First-principles data

At the PBEsol level, ordered Hf₀.₂₅Ti₀.₇₅O₂ (C2/m, monoclinic) (under biaxial strain of +1.5% in the (100) plane) shows an energy relative to the unstrained structure of 4.760 meV/atom and a mean in-plane stress σ∥ (positive = tensile) of 4.886 GPa. According to PBEsol, Ba2CuO2Cl (R-3m) has a low-frequency dielectric constant of 8.8.